LAK run on CsLu7Se11 [Cmce, No. 64] finished: ΔHf = -1.99 eV atom⁻¹
r²SCAN, corrected for spin-orbit coupling run on KSb5S8 [Pc, No. 7] finished: ΔHf = -0.47 eV atom⁻¹